Simulation summary

Within r²SCAN, a (11-20)-oriented trigonal Ca2MgO3 surface (No. 164) (slab thickness = 9.7 Å) is found to have a surface formation energy of 1.6 J/m^2.

Se incorporated on the O sublattice (2-fold site) in orthorhombic CuSiO3 (No. 51) (1 in every 18 substituted) was studied in r²SCAN+rVV10 (remark: not the ground state), where its ΔE_sub equals 4.3 eV.

Within PET-OMat-S (machine-learned potential), a neutral Sb vacancy defect (site 2 of 3) in monoclinic GaAl5As3Sb3 (No. 6) (24-atom cell, chemical potentials of the pure elements) is found to have a formation energy E_f of 2.9 eV.

Within GGA-PBEsol, a neutral vanadium vacancy defect (next to 4 Mo, 4 Rh and 6 V) in tetragonal V3Mo2Rh (No. 123) (24-atom supercell) is found to have a DOS near EF (about ±0.4 eV) of 0.873 states/eV per atom.

tetragonal VGeO4 (No. 109) was studied in r²SCAN, where its V/N equals 10 Å³/atom.

A thin film exposing the (101) face of CoIn2 (approximately 8 Å thick, with Ni on the outermost Co sites) was studied in HSE (remark: doubtful: the cells may be in different spin or electronic states, so their differences needn't come from the stated change), where its vacuum work function equals 4.4 eV.

monoclinic La6Ru2Zn (No. 12) was studied in HSE, where its DOS near EF (about ±0.4 eV) equals 0.817 states/eV per atom.

Within HSE, a neutral C vacancy defect (site 3 of 7) in triclinic Zr3Ta4C7 (No. 1) (42-atom cell, chemical potentials of the pure elements) (remark: doubtful: it includes the strain energy of another functional's geometry) is found to have a formation energy E_f of 0.5 eV.

Within HISS, a (0001) film of Ba2NiF6 (about 9 Å thick (on the ordered crystal's own axes), with Ca for the outermost Ba) is found to have an ionization energy of 8.7 eV.

Within HISS, a (100)-oriented orthorhombic ordered CdS0.4Te0.6 surface (No. 44) (slab thickness = 8.8 Å) is found to have an ionization energy of 6.4 eV.

Within HSEsol, the (101) surface of CaIr2Zn4 (I4/mmm) (8.2 Å film) is found to have a DOS near EF (about ±0.2 eV) of 0.368 states/eV per atom.

Within PET-OMAD-S (machine-learned potential), monoclinic Sr2YAgSe4 (No. 10) is found to have a V/N of 26 Å³/atom.